With DFT-r2SCAN, we obtain for PrNi2Sb2 in I4/mmm, no. 139 a shortest Ni–Sb distance of 2.49 angstrom and a shortest Pr–Sb distance of 3.41 angstrom.
With r2SCAN + SOC, we obtain for K4BaBr6 in Cmcm, no. 63 a valence-band spin-splitting energy of 0.00 meV, a VB spin-splitting coefficient α of 0.00 eV Å, a conduction-band spin splitting of 0.00 meV and a linear spin-splitting coefficient of the conduction band of 0.00 eV Å.
Calculations on NH4NiGa2(PO4)3·2H2O in C2/c, no. 15 with r2SCAN+U yield a formation energy per atom of -1.76 eV/atom.
With r2SCAN+rVV10, we obtain for La4IrAsSe2 in P2/m, no. 10 a V/N of 28.5 Å3/atom.
With r2SCAN + SOC, we obtain for Bi2WO6 (BWO) in P42/mnm, no. 136 a valence-band spin-splitting energy of 0.00 meV, a VB spin-splitting coefficient α of 0.00 eV Å, a conduction-band spin splitting of 0.00 meV and a linear spin-splitting coefficient of the conduction band of 0.00 eV Å.
With r2SCAN+U, we obtain for CoV2O6·2H2O in Pnma, no. 62 a largest magnetic moment from the spin density integrated over an atomic sphere of 2.61 μB and an energy of the lowest competing magnetic order relative to the lowest altermagnetic order of -0.5 meV per magnetic atom.
Calculations on Ni3VSe2S2 in Cmm2 with DFT-r2SCAN yield a K/G of 2.00, a P-wave velocity V_P of 4.05 km s⁻¹, a shear sound velocity of 2.22 km s⁻¹, an average elastic wave velocity v_m of 2.47 km s⁻¹, a Debye temperature θ_D of 276 K and a κ_ph,min of 0.66 W/m-K.
With DFT-r2SCAN, we obtain for Ta5Co in C2/m, no. 12 an average Bader charge of Ta of 0.17 e and an average Bader charge of Co of -0.86 e.
With DFT-r2SCAN, we obtain for YSc2ZrO in P4/mmm, no. 123 a mean Bader basin volume V_Bader of Y of 19.0 Å^3, a mean Bader basin volume V_Bader of Sc of 15.4 Å^3, a mean Bader basin volume V_Bader of Zr of 37.5 Å^3 and a mean Bader basin volume V_Bader of O of 13.0 Å^3.
Calculations on LiRaSb in P63/mmc, no. 194 with DFT-HSE06 yield a calculated smallest direct gap of 1.37 eV, a calculated E_g^SOC of 1.14 eV and a calculated minimum direct band gap with spin-orbit coupling of 1.14 eV.
With DFT-r2SCAN, we obtain for Ta2Fe3Ir in P63/mmc, no. 194 a V/N of 14.1 Å3/atom.
Calculations on TiNbP in Pnma, no. 62 with DFT-r2SCAN yield a Ti 3d partial density of states at the Fermi level per eV per Ti atom of 0.44, a Nb 4d partial density of states at the Fermi level per eV per Nb atom of 0.47 and a P 3p partial density of states at the Fermi level per eV per P atom of 0.063.
With DFT-r2SCAN, we obtain for SrBi7Ti6O24 in P1, no. 1 a formation energy per atom of -2.37 eV/atom.
With DFT-r2SCAN, we obtain for Pd7Cu4Ga in P-3m1, no. 164 a Ga-site V_zz of -3.09 ×10²¹ V/m², an asymmetry parameter η of the Ga EFG tensor of 0.00, a magnitude of e²qQ/h at the Ga site of 12.8 MHz and a highest NQR transition frequency for Ga of 6.39 MHz.
With r2SCAN+rVV10, we obtain for K2U2HfS6 in C2/m, no. 12 an average Bader charge of K of 0.82 e, an average Bader charge of U of 1.94 e, an average Bader charge of Hf of 2.19 e and an average Bader charge of S of -1.28 e.
Calculations on YMg11In in C2/m, no. 12 with DFT-r2SCAN yield a real part of the dielectric function at 633 nm of -25 and an imaginary part of the relative permittivity at 633 nm of 24.
Calculations on Cs2PuBr5Cl in I4mm, no. 107 with r2SCAN+rVV10 yield a formation energy per atom of -1.96 eV/atom.
With DFT-r2SCAN, we obtain for YPd2B in P6222 a σ_abs/V for a small spherical nanoparticle in water at λ = 400–700 nm of 17 μm²/μm³ and a σ_abs/V for a small spherical nanoparticle in water at λ = 700–1350 nm of 5.2 μm²/μm³.
Calculations on Sr5Mg4Ga in P4/mmm with DFT-r2SCAN yield a DOS at the Fermi level of 0.80 per eV per atom.
With DFT-r2SCAN, we obtain for La2Pr2O4Se3 in Amm2, no. 38 a shortest La–O distance of 2.34 angstrom, a shortest Pr–O distance of 2.40 angstrom and a minimum Se–Se interatomic distance of 2.48 angstrom.
With DFT-r2SCAN, we obtain for Mg2RhBi in P4/mmm a spectral extent of optical hyperbolicity of 0.00 eV and a mean imaginary part of the interband dielectric function from 800 to 2500 nm of 28.
Calculations on RbAc2US6 in R3, no. 146 with r2SCAN+rVV10 yield a U-projected spin moment magnitude from a calculation with spin-orbit coupling of 1.08 μB and a spin contribution to the total magnetic moment with SOC of 0.93 μB per formula unit.
With DFT-r2SCAN, we obtain for La5Ag4Al in P4/mmm, no. 123 a formation energy per atom of -0.29 eV/atom.
With DFT-r2SCAN, we obtain for RhCu2Zn3 in Cmmm, no. 65 a formation energy per atom of -0.23 eV/atom.
Calculations on C6H6CdN4O4 in P-1, no. 2 with r2SCAN+rVV10 yield a shortest Cd–O distance of 2.25 angstrom and a shortest Cd–N distance of 2.26 angstrom.
Calculations on C18H54B2P2Si4 in P-1, no. 2 with r2SCAN+rVV10 shifted to the HSE06 gap yield a lowest photon energy with direct absorption coefficient α_dir ≥ 1 μm⁻¹ of 7.05 eV, a calculated absorption onset relative to the band gap of 0.35 eV, a lowest photon energy with direct absorption coefficient α_dir ≥ 10 μm⁻¹ of 7.27 eV, a direct contribution to the absorption coefficient at 589 nm of 0.00 per μm and an ideal solar cell efficiency for a 0.5 μm thick absorber with direct absorption only of 0.0 %.
With DFT-r2SCAN, we obtain for Cu3SeCl2 in Cc a Cu 3d partial density of states at the Fermi level per eV per Cu atom of 0.64, a Se 4p partial density of states at the Fermi level per eV per Se atom of 1.16 and a Cl 3p partial density of states at the Fermi level per eV per Cl atom of 0.21.
Calculations on Ba3Zn3Ga2 in Cmcm with DFT-r2SCAN yield a maximum ρλ over the transport axes of 65.7 ×10⁻¹⁶ Ω m².
Calculations on MgTi3O6 in R-3, no. 148 with r2SCAN+U yield a formation energy per atom of -3.12 eV/atom.
Calculations on Ta2Se8I in I422, no. 97 with r2SCAN+rVV10 yield a DOS at the Fermi level of 0.081 per eV per atom.
With DFT-r2SCAN, we obtain for BaGe2 (barium digermanide) in P4332, no. 212 a formation energy per atom of -0.58 eV/atom.
With DFT-r2SCAN, we obtain for Sc2PtSi2 in P4/mbm, no. 127 a Sc 3d partial density of states at the Fermi level per eV per Sc atom of 0.60, a Pt 5d partial density of states at the Fermi level per eV per Pt atom of 0.18 and a Si 3p partial density of states at the Fermi level per eV per Si atom of 0.096.